{"formula": "bare TiN(100) against amorphous Al2O3 terminated by 7.2 OH per nm²", "case": "initial uptake of MoOCl4 after the inhibitor butanal (100 Pa; a layer with a one-molecule gap in each cell wherever it stays), at 10 Pa precursor", "xc": "transition-state theory on optB88-vdW//r2SCAN+rVV10 (no better than guessing on published processes)", "remark": "r2SCAN+rVV10 missed its lab check on sticking probabilities; first steps on ideal surfaces, not a film's selectivity; one patch of a glass that a learned potential made; the slab has a lower form; this approach missed its lab check on selectivity; uptake on Al2O3 is rough; uptake on TiN(100) is rough", "lg of the uptake rate on TiN(100) relative to that on Al2O3, at 250 °C": 0.0, "lg of the uptake rate on TiN(100) relative to that on Al2O3, at 400 °C": 0.0}